We ran DD-PBE0 on HSE06 geometries on the O_C-Ti_Si associate in 4H-SiC (4H polytype, charge -1, spin 1/2, on the hexagonal site of C and the quasi-cubic site of Si, about Cs symmetry, nucleus: C with 3 Si at 1.84 to 1.85 Å and 1 Ti at 2.07 Å, 2.07 Å from the atom with the most spin, mean of 2 alike) and found that its ¹³C Fermi contact term a is -9.38 MHz, its dipolar ¹³C hyperfine coupling constant T (A∥ = a_iso + 2T) is -1.15 MHz and its net unpaired spin inside the atomic Voronoi polyhedron is 0.015 electrons.
We ran PBEsol on HSE06 geometries on the C_N-Va_B associate in h-BN (at the measured lattice, charge -1, spin 1/2, about C1 symmetry, nucleus: C with 2 B at 1.56 to 1.69 Å and 1 N at 1.59 Å, part of the defect and with the most spin) (remark: a lower, rearranged state exists) and found that its ¹³C Fermi contact term a is 47.0 MHz, its dipolar ¹³C hyperfine coupling constant T (A∥ = a_iso + 2T) is 49.5 MHz and its net unpaired spin inside the atomic Voronoi polyhedron is 0.526 electrons.
When the As_C-C_i associate in cubic diamond (C) (charge +2, spin 1/2, about Cs symmetry, nucleus: C with 4 C at 1.48 to 1.58 Å, 2.2 Å from the atom with the most spin, mean of 2 alike) is calculated with PBEsol on HSE06 geometries, the ¹³C Fermi contact term a is 23.4 MHz, the dipolar ¹³C hyperfine coupling constant T (A∥ = a_iso + 2T) is 2.31 MHz and the net unpaired spin inside the atomic Voronoi polyhedron is 0.019 electrons.
We ran HSE06 on C on O's site next to Sc on Hf's site in HfZrO4 (Pc) (polar orthorhombic phase, Hf and Zr in alternate (001) planes, charge +2, spin 1/2, on the O site with 1 Hf and 2 Zr at a mean 2.11 Å, about C1 symmetry, nucleus: C with 2 O at 1.36 to 1.41 Å, 1 Zr at 2.22 Å, 1 Sc at 2.26 Å and 1 Hf at 2.66 Å, part of the defect and with the most spin) and found that its ¹³C Fermi contact term a is 66.5 MHz, its dipolar ¹³C hyperfine coupling constant T (A∥ = a_iso + 2T) is 60.6 MHz, its net unpaired spin inside the atomic Voronoi polyhedron is 0.538 electrons, its s contribution to the site's PAW-sphere spin magnetisation is 0.019 electrons and its site-projected net spin of p character (PAW sphere) is 0.299 electrons.
When the C_O-Ti_Hf associate in HfO2 (Pca2_1) (charge +1, spin 1/2, on the O site with 3 Hf at a mean 2.10 Å, about C1 symmetry, nucleus: C with 1 O at 1.41 Å, 1 Ti at 1.94 Å and 1 Hf at 2.28 Å, part of the defect and with the most spin) is calculated with r2SCAN on HSE06 geometries (remark: this charge is never the stable one; the electron may be partly the host's own; in a test radical the isotropic part was over 25% off the all-electron value), the ¹³C Fermi contact term a is 120 MHz and the dipolar ¹³C hyperfine coupling constant T (A∥ = a_iso + 2T) is 57.6 MHz.
When the C_N-Mg_Si associate in beta-Si3N4 (charge 0, spin 1/2, on the N site with 3 Si at a mean 1.73 Å, about C1 symmetry, nucleus: C with 1 N at 1.53 Å, 2 Si at 1.91 Å and 1 Mg at 2.27 Å, part of the defect and with the most spin) is calculated with PBEsol on HSE06 geometries, the ¹³C Fermi contact term a is 62.4 MHz, the dipolar ¹³C hyperfine coupling constant T (A∥ = a_iso + 2T) is 58.8 MHz and the net unpaired spin inside the atomic Voronoi polyhedron is 0.589 electrons.
We ran PBEsol on HSE06 geometries on the C_N-Ti_Al associate in AlN (charge +1, spin 1/2, about C3v symmetry, nucleus: C with 1 Ti at 1.97 Å and 3 Al at 1.98 Å, part of the defect and with the most spin) and found that its ¹³C Fermi contact term a is 40.8 MHz, its dipolar ¹³C hyperfine coupling constant T (A∥ = a_iso + 2T) is 47.7 MHz and its net unpaired spin inside the atomic Voronoi polyhedron is 0.514 electrons.